First-principles data

Within PBEsol, monoclinic Cd4Mn6TeS3Se6 [Pm, No. 6] (lattice parameters set to Cd4Zn6TeS3Se6 values) is found to have a net magnetization of 1.46 μ_B/atom. Within PBEsol, trigonal RbNaMoF6 [P312, No. 149] is found to have a net magnetization of 0.22 μ_B/atom. Within r2SCAN, tetragonal MnPd5As [P4/mmm, No. 123] ((001) biaxial strain, ε = -3%) (remark: not the ground state) is found to have a net magnetization of 0.00 μ_B/atom. Within r2SCAN, cubic Ni2FeAl [Fm-3m, No. 225] is found to have a net magnetization of 0.96 μ_B/atom. tetragonal FeIr3Ga2 [P4/mmm, No. 123] ((110) biaxial strain, ε = -1%) was studied in r2SCAN, where its net magnetization equals 0.73 μ_B/atom. Sr2FeZnO6 [Fm-3m] (at 9 GPa) was studied in HSE06, where its net magnetization equals 0.40 μ_B/atom. Within PBEsol, cubic RuFeCoGa [F-43m, No. 216] is found to have a net magnetization of 1.07 μ_B/atom. CrOBrCl3 [P1] (on the lattice of MoOBrCl3) was studied in HSE06, where its net magnetization equals 0.00 μ_B/atom. Within PBEsol, monoclinic MoAu4 [C2/m, No. 12] is found to have a net magnetization of 0.00 μ_B/atom. trigonal BaEuIrZn6 [P3m1, No. 156] (lattice parameters set to BaCaIrZn6 values) was studied in HSE06, where its net magnetization equals 0.81 μ_B/atom. monoclinic Ru2Pt2Ni5 [C2/m, No. 12] was studied in r2SCAN-L, where its net magnetization equals 0.31 μ_B/atom. Within BLYP, orthorhombic Cr3Rh13 [Amm2, No. 38] is found to have a net magnetization of 0.19 μ_B/atom. cubic Pb2FeBiO6 [Fm-3m, No. 225] (lattice parameters set to Ba2FeBiO6 values) was studied in PBEsol, where its net magnetization equals 0.30 μ_B/atom. K4TiVF10 [C2/m] was studied in N12, where its net magnetization equals 0.19 μ_B/atom. hexagonal IrNi5 [P-62m, No. 189] ((0001) biaxial strain, ε = -0.75%) was studied in r2SCAN, where its net magnetization equals 0.76 μ_B/atom. V4ZrS10 [P-3m1] (on the lattice of Hf4ZrS10) was studied in rev-vdW-DF2, where its net magnetization equals 0.28 μ_B/atom.